Calculated properties

* Sr3PtZn3 in Imm2: DFT (r2SCAN) calculated density 5.55 g/cm^3, energy relative to the most stable decomposition products 8 meV atom⁻¹, energy of cohesion 2.67 eV per atom, density of states at the Fermi energy 0.50 per eV per atom
* DyCu4Zn2 in I4/mmm: DFT (r2SCAN) calculated density 9.06 g/cm^3, energy relative to the most stable decomposition products 12 meV atom⁻¹, density of states at the Fermi energy 0.45 per eV per atom
* Mg2SnSiAs4 in I-4: r²SCAN+rVV10 calculated density 4.08 g/cm^3, energy relative to the most stable decomposition products 3 meV atom⁻¹, energy of cohesion 3.42 eV per atom
* ScMn4Ga4Al4 in I4/mmm: DFT (r2SCAN) calculated density 5.52 g/cm^3, energy relative to the most stable decomposition products 54 meV atom⁻¹, energy of cohesion 3.59 eV per atom, density of states at the Fermi energy 0.54 per eV per atom
* Li4WO5 in I4: DFT (r2SCAN) calculated density 5.48 g/cm^3, energy relative to the most stable decomposition products 30 meV atom⁻¹, energy of cohesion 5.21 eV per atom
* Ba5YO6 in C2/m: r²SCAN+rVV10 calculated density 6.24 g/cm^3, energy relative to the most stable decomposition products 20 meV atom⁻¹, energy of cohesion 5.63 eV per atom, density of states at the Fermi energy 0.16 per eV per atom
* Sr3OsO7 in P4/mbm: DFT (r2SCAN) calculated density 6.12 g/cm^3, energy relative to the most stable decomposition products 71 meV atom⁻¹, energy of cohesion 5.24 eV per atom
* Sc2Ti2N3 in C2/m: DFT (r2SCAN) calculated density 4.50 g/cm^3, energy relative to the most stable decomposition products 41 meV atom⁻¹, energy of cohesion 6.37 eV per atom, density of states at the Fermi energy 0.38 per eV per atom